The initial uptake of MoO2Cl2 after the inhibitor butanal (100 Pa; a layer with a one-molecule gap in each cell wherever it stays) on Mo(110) (clean) vs. a-HfO₂ (6.7 OH nm⁻²) (precursor supplied at 10 Pa) was studied in transition-state theory on rev-vdW-DF2//r2SCAN+rVV10 (no better than guessing on published processes) (remark: this method missed its lab check on sticking probabilities; first steps on ideal surfaces, not a film's selectivity; one patch of a glass that a learned potential made; this approach missed its lab check on selectivity; uptake on HfO2 is rough; uptake on Mo(110) is rough), where its log10 of the uptake rate on Mo(110) over that on HfO2 (250 °C) equals 0.0 and its log10 of the uptake rate on Mo(110) over that on HfO2 (400 °C) equals 0.1.